Simulation summary

With r²SCAN ΔSCF, we obtain for an O atom (neighbours Ga at 1.88 Å (which has 5 O), Zn at 2.07 Å (5 O), In at 2.08 Å (5 O), Zn at 2.27 Å (5 O); 3.16 Å from the defect) at an O vacancy (charge +2; the missing O was bonded to 3 In; nearest metals In at 2.5 Å, In at 2.6 Å, In at 3.0 Å, Zn at 3.2 Å and Zn at 3.4 Å) in a-InGaZnO (In:Ga:Zn = 3:1:2) (remark: not checked against measurements; a learned potential made the glass; without the cell's charged background, about 0.2 eV higher per unit of positive charge) a core-level O 1s binding-energy shift (relative to its element's mean in the defect-free film) of 0.08 eV. With r²SCAN ΔSCF on HSE06 geometries, we obtain for an O atom (bonded to 2 Zr at 2.04 to 2.12 Å and 1 Hf at 2.21 Å; 3.5 Å from the defect's centre; 1.3 Å into the amorphous Hf0.5Zr0.5O2 from the interface) at an O vacancy (charge +2; 2.7 Å into the amorphous Hf0.5Zr0.5O2 from the interface) in a stack of a-Hf$_{0.5}$Zr$_{0.5}$O$_{2}$/a-SiO$_{2}$ stack (remark: atoms' shifts narrowly missed their lab check; one small model of the interface; includes a wider rearrangement of the stack; atoms move off their sites) a core-level O 1s binding-energy shift (relative to the same atom without the defect) of 1.22 eV. Calculations on the Ti$_\text{Hf}$–C$_\text{O}$ pair in ordered Hf$_{0.5}$Zr$_{0.5}$O$_{2}$ (Pc, monoclinic) (polar orthorhombic phase, Hf and Zr in alternate (001) planes, charge +2, on the O site with 2 Hf at 2.04 to 2.13 Å and 1 Zr at 2.17 Å, atom: O with 1 C at 1.46 Å, 1 Ti at 2.03 Å, 1 Zr at 2.35 Å and 1 Hf at 2.64 Å, 1.5 Å from the defect) with PBEsol ΔSCF on r²SCAN geometries (remark: such values missed their lab check) yield a core-level O 1s binding-energy shift (relative to the same site in the perfect crystal) of 1.72 eV and a core-level O 1s binding-energy shift (relative to the mean over O's sites in the perfect crystal) of 1.49 eV. With HSE06 ΔSCF, we obtain for an O atom (bonded to 3 Zr at 1.96 to 2.18 Å; 3.3 Å from the defect's centre; 1.5 Å into the amorphous ZrO2 from the interface) at an O vacancy (charge +1; spin moment 1 μB; 2.8 Å into the amorphous ZrO2 from the interface) in a stack of amorphous ZrO2 on amorphous SiO2 (remark: atoms' shifts narrowly missed their lab check; one small model of the interface; the mean of any spin-split line; includes a wider rearrangement of the stack; atoms move off their sites) a core-level O 1s binding-energy shift (relative to the mean line inside the amorphous ZrO2 without the defect) of 0.24 eV. Calculations on an O atom (of a hydroxyl; neighbours Ga at 1.87 Å (which has 4 O), Ga at 1.98 Å (5 O); H at 0.983 Å; 0.98 Å from the defect) at interstitial H (charge +1; as a hydroxyl; nearest metals Ga at 2.4 Å, Ga at 2.5 Å, Ga at 2.8 Å, Ga at 3.0 Å and Ga at 3.1 Å) in Ga$_{2}$O$_{3}$ with an amorphous structure with r²SCAN ΔSCF (remark: a learned potential made the glass; includes a lasting rearrangement of the glass; without the cell's charged background, about 0.2 eV higher per unit of positive charge) yield a core-level O 1s binding-energy shift (relative to its element's mean in the defect-free film) of 1.15 eV. Calculations on an O atom (bonded to 1 H at 0.97 Å, 2 Zn at 1.99 to 2.05 Å and 1 In at 2.22 Å; bonded to the added H; 6.7 Å into the amorphous InGaZn4O7 from the other interface) at interstitial H (charge +1; 6.9 Å into the amorphous InGaZn4O7 from the interface) in a stack of a-Al$_{2}$O$_{3}$/a-InGaZn$_{4}$O$_{7}$ stack with HSE06 ΔSCF (remark: atoms' shifts narrowly missed their lab check; one small model of the interface; atoms move off their sites) yield a core-level O 1s binding-energy shift (relative to the mean line inside the amorphous InGaZn4O7 without the defect) of 1.68 eV. With RPBE ΔSCF on r²SCAN+rVV10 geometries, we obtain for an O atom (bonded to C, and to Ta of the surface) of intact adsorbed EtCOOH on TaN(100) (cubic, clean, distorted) (coverage = 0.65/nm2) (remark: not checked against measurements; the thin slab distorts; the surface is metastable, as it has a lower form; the slab is probably too thin, so it may be 0.4 eV off; at best metastable, as a reacted form is lower) a core-level O 1s binding-energy shift (relative to O bonded to C in gaseous EtCOOH, after adding the adsorbate-free surface's work function) of -3.00 eV. With HSE06 ΔSCF on HSE06+D3(BJ) geometries, we obtain for an O atom (bonded to 3 Hf at 1.97 to 2.20 Å; 2.1 Å from the defect's centre; 3.3 Å into the amorphous HfO2 from the interface) at an O vacancy (charge 0; 4.2 Å into the amorphous HfO2 from the interface) in a stack of amorphous HfO2 on monolayer MoS2 (remark: atoms' shifts narrowly missed their lab check; one small model of the interface) a core-level O 1s binding-energy shift (relative to the same atom without the defect) of 0.38 eV.